{"formula": "second intermediate in the aqueous cleavage of the Ta-O bond of TaO(OH)2-OTaO(OH)2 (a cluster model of Ta2O5) by two HF", "case": "3 further explicit waters, etchant at 1 mol/L, its parts already together, a path on which the metal first binds the new group; at this point: with the bond whole and a new group other than water on the metal", "xc": "ωB97M-V/SMD//B3LYP-D4", "Ta-O Wiberg bond order (bond to the leaving group)": 0.89}